- forsterite (Mg2SiO4) in Pnma: DFT-HSE06 calculated bandgap energy 6.75 eV [experiment: band gap 7.8 eV (forsterite)]
- Ba3 Mn2 O8 in R-3m: DFT (HSE06) Eg (HSE06 starting point for G₀W₀) 3.51 eV
- La1 O6 Ru1 Sr1 Zn1 in Pc: DFT-r2SCAN theoretical density 6.56 g/cc, energy relative to competing phases -12 meV per atom, atomization energy per atom 5.43 eV/atom
- SrZrN2 in R-3m: AFQMC on cohesion (with the RPA's size correction) AFQMC cohesive energy 5.94 eV/atom, ratio of the correlation contribution to the total cohesive energy 43 %